Computed values

According to r2SCAN, from the optical spectrum, Cu$_9$Al$_3$Si (No. 215) has a Drude plasma frequency of 3.94 eV.
According to r2SCAN, from the optical spectrum, BaY$_2$Te$_3$ (No. 164) has a Drude plasma frequency of 3.64 eV.